adsorbate-free amorphous HfO$_{2}$, reaction [C6H6N]* + Ru(tmm)(CO)3 → [C6H6N]Ru(tmm)(CO)2* + CO (Ru(tmm)(CO)3 = tricarbonyl(trimethylenemethane)ruthenium) at a full inhibitor layer of aniline (bound by aniline → C6H6N* + H*; 1.7 per nm²), less one molecule per cell,, 1.19 nm² cell; HSE06-D3(BJ)//r2SCAN+rVV10 (remark: not checked against measurements; one patch of a glass that a learned potential made; the reference layer relaxed to a lower form); reaction energy from the separated reactants to the adsorbed products: -0.26 eV; overall reaction energy, separated reactants to separated products: 0.00 eV